Computed values

DFT-PBEsol gives random substitution of tungsten by silicon in WC (P-6m2, no. 187) (defect-to-lattice-site ratio 11.8:100, corresponding to 24% of the tungsten positions) (remark: some light atoms bonded to each other) a g(E_F), electronic density of states per atom at the Fermi level of 0.24 states/(eV atom).

DFT-r2SCAN gives an isolated [110] nanowire with a diameter of 0.81 nm, made of CoSi (P213, no. 198) (modeled as a periodic Co15Si15 cell of 30 atoms) (remark: magnetic here, unlike the bulk, perhaps spuriously) a g(E_F), electronic density of states per atom at the Fermi level of 0.361 states/(eV atom).

PBEsol + non-self-consistent spin-orbit coupling on rescaled r2SCAN geometries gives a free-standing (110) nanofilm (thickness 1.36 nm) of WSi2 (I4/mmm, no. 139) (6 ML thick) a g(E_F), electronic density of states per atom at the Fermi level of 0.518 states/(eV atom).

DFT-r2SCAN gives a free-standing 1.35 nm diameter [001] nanowire of CuAl2 (I4/mcm) (48 atoms per repeat, as Al32Cu16) (remark: partly reconstructed from the ideal cut) a g(E_F), electronic density of states per atom at the Fermi level of 0.329 states/(eV atom).

DFT-PBEsol gives randomly distributed O interstitials in Ti (P63/mmc, no. 194) (c = 6.2/100 per lattice site) a g(E_F), electronic density of states per atom at the Fermi level of 0.88 states/(eV atom).

r2SCAN on PBEsol geometries gives random substitution of silicon by germanium in TiSi2 (Fddd, no. 70) (defect-to-lattice-site ratio 6.2:100, corresponding to 9% of the silicon positions) a g(E_F), electronic density of states per atom at the Fermi level of 0.35 states/(eV atom).

RPBE on rescaled r2SCAN geometries gives a free-standing 1.21 nm diameter [100] nanowire of NiSi2 (Fm-3m) (48 atoms per repeat, as Ni16Si32) a g(E_F), electronic density of states per atom at the Fermi level of 0.451 states/(eV atom).

DFT-r2SCAN gives a free-standing (111) nanofilm (thickness 0.46 nm) of TiAl (P4/mmm, no. 123) (slab of 2 atomic layers, Miller indices based on the 4-atom cell) (remark: a lower magnetic state may have been missed; magnetic here, unlike the bulk, perhaps spuriously) a g(E_F), electronic density of states per atom at the Fermi level of 0.752 states/(eV atom).

PBEsol on rescaled r2SCAN geometries gives a free-standing 0.94 nm diameter [111] nanowire of Mo (Im-3m) (12 atoms per repeat) (remark: functionals differ widely on its moments) a g(E_F), electronic density of states per atom at the Fermi level of 1.24 states/(eV atom).

r2SCAN on PBEsol geometries predicts that randomly placed Ca vacancies in CaSi2 (R-3m) (6.1 per 100 lattice sites, or 18% of the Ca sites) has a g(E_F), electronic density of states per atom at the Fermi level of 0.20 states/(eV atom).

DFT-PBEsol gives antisite disorder in RhAl (Pm-3m) (long-range order parameter 0.91, where 1 is ordered and 0 random) a g(E_F), electronic density of states per atom at the Fermi level of 0.35 states/(eV atom) and an E − E_perfect per atom of 0.117 eV per atom.

RPBE on rescaled r2SCAN geometries predicts that a free-standing (110) nanofilm (thickness 0.7 nm) of Ta (Im-3m, no. 229) (3 atomic layers thick, top surface covered by an ordered nitrogen overlayer at 6.5 atoms nm⁻²) has an electronic density of states D(E_F) per atom of the conducting material of 1.26 states/(eV atom).

r2SCAN on PBEsol geometries gives randomly placed Si atoms on Ti sites in TiSi (Pnma) (6.2 per 100 lattice sites, or 12% of the Ti sites) (remark: many defects may have changed form on relaxing) a g(E_F), electronic density of states per atom at the Fermi level of 0.42 states/(eV atom).

r2SCAN on PBEsol geometries gives randomly located aluminum vacancy defects (V_Al) in Al3Zr (I4/mmm, no. 139) (D0_23 structure, 12.0 defects per 100 lattice sites, i.e. 16% of the Al sublattice) (remark: a cell changed shape, which a film might not allow; not fully relaxed) a g(E_F), electronic density of states per atom at the Fermi level of 0.43 states/(eV atom).

DFT-PBEsol predicts that random substitution of aluminum by phosphorus in Al (Fm-3m, no. 225) (c = 12.0/100 per lattice site) has a g(E_F), electronic density of states per atom at the Fermi level of 0.39 states/(eV atom).

DFT-r2SCAN gives an isolated [001] nanowire with a diameter of 0.59 nm, made of Mo2N (I41/amd, no. 141) (modeled as a periodic Mo12N6 cell of 18 atoms) a smearing-broadened DOS(E_F) for an in-gap Fermi level of 0.0203 states/(eV atom).

RPBE on rescaled r2SCAN geometries predicts that a free-standing 0.72 nm thick (110) film of Al3Sc (Pm-3m) (5 atomic layers, both faces Al-terminated) has a g(E_F), electronic density of states per atom at the Fermi level of 0.680 states/(eV atom).

LDA on PBEsol geometries gives randomly placed Li vacancies in LiAl (Fd-3m) (6.2 per 100 lattice sites, or 12% of the Li sites) a g(E_F), electronic density of states per atom at the Fermi level of 0.14 states/(eV atom).

r2SCAN on PBEsol geometries predicts that random substitution of iridium by aluminum in Al3Ir (P63/mmc, no. 194) (defect-to-lattice-site ratio 6.2:100, corresponding to 25% of the iridium positions) (remark: the perfect host distorts too; the lattice partly rebuilt itself on relaxing; a cell changed shape, which a film might not allow) has a g(E_F), electronic density of states per atom at the Fermi level of 0.26 states/(eV atom).

r2SCAN on PBEsol geometries predicts that randomly placed interstitial H atoms in Ru (P63/mmc) (3.1 per 100 lattice sites) has a g(E_F), electronic density of states per atom at the Fermi level of 0.85 states/(eV atom).

PBEsol on rescaled r2SCAN geometries gives a free-standing 1.06 nm thick (110) film of IrAl (Pm-3m) (5 atomic layers, with 7.9 O atoms/nm² adsorbed in an ordered layer on the top face) an electronic density of states D(E_F) per atom of the conducting material of 0.277 states/(eV atom).

r2SCAN on PBEsol geometries gives site-exchange disorder in V3Si (Pm-3n, no. 223) (S_LRO = 0.75, versus 1 for the ordered crystal and 0 for random site occupancy) a g(E_F), electronic density of states per atom at the Fermi level of 0.92 states/(eV atom) and an E − E_perfect per atom of 0.088 eV per atom.

DFT-r2SCAN gives a free-standing 0.41 nm thick (100) film of Au (Fm-3m) (2 atomic layers) a g(E_F), electronic density of states per atom at the Fermi level of 0.319 states/(eV atom).

PBEsol + non-self-consistent spin-orbit coupling on rescaled r2SCAN geometries gives a free-standing (001) nanofilm (thickness 1.19 nm) of PtSi (Pnma, no. 62) (16 atomic layers thick, Si surface and Pt subsurface layers on each side, 0.66 Å apart before relaxation) a g(E_F), electronic density of states per atom at the Fermi level of 0.243 states/(eV atom).

r2SCAN on PBEsol geometries gives random substitution of silicon by boron in NiSi (Pnma, no. 62) (defect-to-lattice-site ratio 6.2:100, corresponding to 12% of the silicon positions) (remark: a cell changed shape, which a film might not allow) a g(E_F), electronic density of states per atom at the Fermi level of 0.25 states/(eV atom).

PBEsol + non-self-consistent spin-orbit coupling on rescaled r2SCAN geometries gives an isolated [111] nanowire with a diameter of 0.81 nm, made of Ir (Fm-3m, no. 225) (24-atom repeat unit) (remark: functionals differ widely on its moments) a g(E_F), electronic density of states per atom at the Fermi level of 1.56 states/(eV atom).

RPBE on rescaled r2SCAN geometries gives an isolated [0001] nanowire with a diameter of 0.45 nm, made of Pd2Si (P-62m, no. 189) (modeled as a periodic Pd2Si2 cell of 4 atoms) (remark: partly reconstructed from the ideal cut) a smearing-broadened DOS(E_F) for an in-gap Fermi level of 0.0022 states/(eV atom).

r2SCAN on PBEsol geometries predicts that amorphous Co65Al35 (melt-quenched, begun with parallel moments) (remark: one sample is partly crystalline; this functional tends to overestimate metals' moments; a learned potential made the glass) has a total DOS per atom at the Fermi energy of 0.68 states/(eV atom).

r2SCAN on PBEsol geometries predicts that random substitution of tantalum by silicon in TaC (Fm-3m, no. 225) (defect-to-lattice-site ratio 12.0:100, corresponding to 24% of the tantalum positions) has a g(E_F), electronic density of states per atom at the Fermi level of 0.26 states/(eV atom).

RPBE on rescaled r2SCAN geometries gives a free-standing 0.49 nm thick (100) film of PtAl (P213) (4 atomic layers, both faces Al/Pt-terminated and cut 0.92 Å above the next Al/Pt layer) a g(E_F), electronic density of states per atom at the Fermi level of 0.388 states/(eV atom).

r2SCAN on PBEsol geometries predicts that randomly located nickel vacancy defects (V_Ni) in Ni2Al3 (P-3m1, no. 164) (defect-to-lattice-site ratio 6.0:100, corresponding to 15% of the nickel positions) has a g(E_F), electronic density of states per atom at the Fermi level of 0.28 states/(eV atom).

DFT-PBEsol gives randomly located aluminum vacancy defects (V_Al) in PdAl (P213, no. 198) (defect-to-lattice-site ratio 6.2:100, corresponding to 12% of the aluminum positions) a g(E_F), electronic density of states per atom at the Fermi level of 0.37 states/(eV atom).